First-principles data

Crystal & Symmetry & Functional & Remark & Bulk modulus [GPa] \\
\hline
Sr2Sb2O5 & C2/m, No. 12 & N12 & - & 41 \\
NbRhCo2 & P4/mmm & PET-OMAD-S (machine-learned potential) & - & 227 \\
BaFe2C2 & I4/mmm, No. 139 & MACE-MPA-0 (machine-learned potential) & - & 114 \\
Sc5InAlN7 & R3m, No. 160 & DFT-PBEsol & - & 213 \\
TaNbNi & Ima2, No. 46 & HISS & - & 232 \\
LaPt4Zn & Cmmm, No. 65 & MACE-MPA-0 (machine-learned potential) & - & 150 \\
ordered Mg0.5Zn0.5Sr & P4/mmm, No. 123 & MACE-MPA-0 (machine-learned potential) & - & 25 \\
SrCa3Pt & Pm-3m, No. 221 & PET-OMAD-S (machine-learned potential) & - & 32 \\
Hg3Sb2I2 & P-1, No. 2 & rVV10 & doubtful: it relaxed to a cell whose proportions differ from the given one's by over 8% & 20 \\
YAlCO & P6_3mc, No. 186 & MACE-MPA-0+D3(BJ) (machine-learned potential) & - & 156 \\
LaAuPb & P6_3mc, No. 186 & DFT-HSE06 & - & 68 \\
Sc2InF7 & Cmmm, No. 65 & SevenNet-0 (machine-learned potential) & - & 72 \\
Ti4NiPd & Cmmm, No. 65 & EAM (force field) & - & 126 \\
WRu2Zn & P4/mmm & DFT-PBEsol & - & 256 \\
TiVMoIr & F-43m, No. 216 & PET-OMat-S (machine-learned potential) & - & 224 \\
CsRbCa2As2 & P4mm, No. 99 & DFT-PBEsol & - & 22 \\